- monolayer of MoS2, then modified (S replaced by O: 8.6 per nm²), recoil ejection of MoO from the surface, kick along the outward normal to the group MoO as a whole with ligands that it shared with its neighbours, which has 3 Mo-S, 2 Mo-O and 2 O-Mo bonds to the surface and whose Mo lies 1.63 Å below the highest atom, 1.40 nm² cell at 0 K, one trajectory after a recoil of 18.8 eV: r2SCAN molecular dynamics height gain of the MoO after 86.98 fs 3.56 Å, height gain of the MoO after 107.1 fs 4.05 Å, height gain of the MoO after 129.14 fs 4.53 Å, height gain of the MoO after 153.56 fs 5.03 Å, height gain of the MoO after 179.08 fs 5.53 Å, height gain of the MoO after 206.17 fs 6.04 Å